orthorhombic IrF6 in Pnma, no. 62 by RPBE//rev-vdW-DF2 (remark: not checked against measurements; open d shells are described poorly without a U) => harmonic enthalpy of formation at 298 K (from solid Ir and F2 gas at 1 bar) -1.408 eV/atom